First-principles data

B3LYP-D4/C-PCM predicts that intermediate, acid hydrolysis of In-As in In(OH)2(H2O)-AsH2 by H3O⁺ (aq), InAs cluster model (1 further explicit water, etchant at 1 mol/L, hydrolysis; at this point: with the bond whole and no new group other than water on the metal) has a length of the In–As bond to the leaving group of 2.641 angstrom. B3LYP-D4/C-PCM predicts that the first transition state in the aqueous cleavage of the In-As bond of In(OH)2(H2O)-AsH2 (a cluster model of InAs) by acid hydrolysis with H3O⁺ (6 further explicit waters, etchant at 1 mol/L, hydrolysis; at this point: 3 H transfers) has a length of the In–As bond to the leaving group of 2.591 angstrom and a magnitude of the imaginary wavenumber of 1089 cm⁻¹.